Simulation summary

optB88-vdW//rev-vdW-DF2 gives the reaction Ru(CH3)Cp(CO)2* → RuCp(CO)2* + CH3* on Ru(0001) precovered with 7.5 NH per nm² (1.59 nm² cell) (remark: the same calculation in rev-vdW-DF2 missed its lab check on clean surfaces' barriers; the layer has a lower arrangement that the search missed) an activation energy from the adsorbed reactant of 1.00 eV, a transition-state energy relative to the gas-phase reactant of -1.02 eV and a transition-state energy relative to that on the clean surface, both referenced to the gas phase of 1.18 eV.

ωB97M-V/C-PCM//B3LYP-D4 with no outer waters predicts that the formation of [V(C₂H₆O₇P₂)(H₂O)₄]⁺ from [V(H₂O)₆]³⁺ and C₂H₆O₇P₂²⁻ in aqueous solution with release of 2 H₂O (ligand, in any protonation state: 1-hydroxyethane-1,1-diphosphonate) (remark: the same calculation in ωB97M-V/SMD missed its lab check) has a decadic logarithm of the complexation constant at 25 °C of 39.9.

r2SCAN ΔSCF gives the metal atom (of those within 4 Å) whose 1s level changes most at an O vacancy (charge +2) in amorphous In2O3 (remark: not checked against measurements; a learned potential made the glass; without the cell's charged background, about 0.2 eV higher per unit of positive charge; some sites aren't minima in HSE06; some sites include a lasting rearrangement of the glass) an average In 3d binding energy shift for 29 sites occupied by In, with respect to the In average in the defect-free film of 0.36 eV, an In 3d CLS (min. of 29 In sites, site BE minus average In BE in the defect-free film) of -0.17 eV, an In 3d chemical shift with respect to the average In 3d binding energy in the defect-free film, highest of 29 sites where that atom is indium of 0.81 eV, an In 3d BE shift vs. the defect-free film's In mean (average of the 6 sites with 4 O as bonded neighbors) of 0.43 eV and an In 3d BE shift vs. the defect-free film's In mean (average of the 21 sites with 5 O as bonded neighbors) of 0.33 eV.

HSE06 ΔSCF predicts that an In atom (bonded to 5 O at 2.00 to 2.47 Å and 1 S at 2.60 Å; bonded to the added S; 0.3 Å into the amorphous SiO2 from the interface) at an O vacancy with added S (charge 0; 0.7 Å into the amorphous InGaZnO4 from the interface) in a stack of amorphous SiO2 on amorphous InGaZnO4 (remark: atoms' shifts narrowly missed their lab check; one small model of the interface) has an In 3d BE shift vs. the same atom without the defect of -0.05 eV.

LAK ΔSCF on r2SCAN geometries predicts that a Ga atom (neighbours O at 1.87, 1.90 and 1.92 Å; H at 1.57 Å; nearest metal Zn at 3.00 Å; 1.57 Å from the defect) at an O vacancy holding one H (charge +1; as H on metal; the missing O was bonded to 2 Ga and 1 Zn; nearest metals Ga at 1.6 Å, Zn at 2.6 Å, Ga at 2.7 Å, Ga at 2.9 Å and Ga at 3.1 Å) in a-InGaZnO (In:Ga:Zn = 1:2:1) (remark: not checked against measurements; a learned potential made the glass; without the cell's charged background, about 0.2 eV higher per unit of positive charge) has a Ga 2p core-level shift (CLS) from the mean Ga binding energy in the pristine film of 0.32 eV.

HSE06 at r2SCAN's lattice predicts that Si on Ga's site next to interstitial H in zinc-blende GaP (F-43m) (charge 0, C3v symmetry, local vibrational mode: the 2nd highest of 4, a bend or wag of H across its bond to Si, 2-fold degenerate) has a harmonic frequency calculated in the 64-atom host supercell with one k-point of 981 cm^-1.

harmonic transition-state theory on RPBE//rev-vdW-DF2 gives Co(CH₂CHCH₂)(CO)₃* → Co(CO)₃* + CH₂CHCH₂* on N(CH₃)₂-precovered (2.6 nm⁻²) Co/Si-terminated CoSi(100) (1.56 nm² cell) (remark: an adsorbed state may be short-lived; the path may rise further; only an estimate, as no saddle converged; may be too fast, as any rise to the separated fragments isn't counted; further bonds break past the saddle; the reactant is unbound in this method, so this means little) a log10 k_fwd (s⁻¹) at 200 °C of 9.5, a log10 k_fwd (s⁻¹) at 300 °C of 10.2 and a log10 k_fwd (s⁻¹) at 400 °C of 10.8.

rev-vdW-DF2 gives SiH₃SiH₂SiH₂ on N(CH₃)₂-covered, Si-terminated NbSi₂(101̄2) (N(CH₃)₂ coverage 3.9 nm⁻²) (1.53 nm² cell) (remark: the layer rearranges into a higher form than its reference, and a lower one may exist; an adsorbate has partly split; an adsorbed state may be short-lived) an adsorbate net charge from Bader charge analysis of -0.61 e, an adsorbate-induced work function change of 0.34 eV and a maximum harmonic vibrational wavenumber of the adsorbate of 2158 cm^-1.

r2SCAN+rVV10 predicts that a W atom (in Cl2OW; bonded to O and 2 Cl, and to 2 O of the surface) of reacted WOCl4 (split into Cl2OW (on Al and O) and 2 × Cl (on Al)) on clean α-Al₂O₃(0001) slab (coverage 0.73 per nm²) (remark: other products may be lower) has a d_W-O of 1.68 Å, a smallest bonded W–Cl distance of 2.24 Å, a maximum bond distance r_max(W–Cl) of 2.57 Å, a shortest W(adsorbate)–O(surface) bond length of 1.76 Å, a d_max(W–O_surf) of 2.03 Å and a height along the surface normal, measured from the adsorbate-free slab's topmost heavy atom of 2.1 Å.

LAK on r2SCAN geometries predicts that a Ga atom (bonded to 5 O; 3.71 Å from the defect) at an O vacancy holding one H (charge +1; as H on metal; the missing O was bonded to 2 In and 2 Ga; nearest metals Ga at 2.0 Å, In at 2.0 Å, In at 2.2 Å, Ga at 2.5 Å and Ga at 3.7 Å) in indium gallium oxide (amorphous, 2 In per 1 Ga) (remark: such values missed their lab check; a learned potential made the glass) has a quadrupole interaction constant C_Q of the ⁷¹Ga nucleus of 11.7 MHz.

rev-vdW-DF2 gives SiH₄ on tetragonal MoSi₂(112), Si-terminated, precovered with (CH₃)₃CN (2.4 nm⁻²) (1.65 nm² cell) (remark: this method missed its lab check on clean surfaces) an adsorption energy (negative values indicate binding) of -0.27 eV.

GGA-PBEsol predicts that Ni substituting for Si at the tetragonal MoSi₂(110)/Ti-terminated TiN(111) coincidence interface (one solute atom per 0.71 nm², matched at 4:9 surface cells, rotated by 0.1°, TiN strained by 0.9% and 0.6%) (remark: the same calculation in r2SCAN missed its lab check; an idealized interface, with no sites tried inside the TiN; the conductor would break within itself first) has a Rice-Wang embrittlement energy per solute atom, signed negative for embrittlers and positive for cohesion enhancers, solute ending up on the MoSi₂ fracture surface of -0.62 eV.

BEEF-vdW + harmonic transition-state theory on rescaled rev-vdW-DF2 geometries and vibrations predicts that inward diffusion of Si at the Rh(111) surface (1.8 Si atoms/nm², from its most stable site on the surface to that 2.15 to 4.3 Å deep) (remark: not checked against measurements; the saddle leads to a state with a displaced host atom) has a rate constant at 200 °C expressed as log₁₀(k/s⁻¹) of -15.5, a rate constant at 300 °C expressed as log₁₀(k/s⁻¹) of -10.6 and a rate constant at 400 °C expressed as log₁₀(k/s⁻¹) of -7.1.

HSE06 on r2SCAN geometries gives an O atom (neighbours Ga at 1.80 Å (which has 4 O), Ga at 1.89 Å (5 O), Zn at 1.99 Å (5 O); 2.7 Å from the defect) at interstitial H (charge -1; as H on metal; nearest metals Ga at 1.6 Å, Ga at 2.5 Å, Zn at 2.7 Å, Ga at 2.8 Å and Zn at 3.0 Å) in amorphous Ga-Zn oxide (Ga:Zn = 1:1) (remark: such values missed their lab check; a learned potential made the glass; usually not the lowest form at this charge; includes a lasting rearrangement of the glass) a ¹⁷O quadrupole coupling constant (C_Q) of 4.22 MHz and an EFG asymmetry parameter η of 0.76.

r²SCAN gives a Fᵢ-Ti_Si pair in 4H-silicon carbide (P6₃mc) (4H polytype, charge -1, on the Si site with 4 C at 1.89 to 1.90 Å, atom: Ti with 1 F at 1.92 Å and 4 C at 2.02 to 2.06 Å, part of the defect) a net Bader charge on Ti in the ground state of 1.81 e.

HSE06//r2SCAN+rVV10 predicts that β-Si₃N₄(101̄0) terminated by 4.5 NH₂ and 4.5 NH per nm², after substitution of 3.0 NH₂ per nm² by F (1.32 nm² cell) has a vacuum potential energy step change from the unmodified surface, relative to the deep-slab potential of 1.00 eV.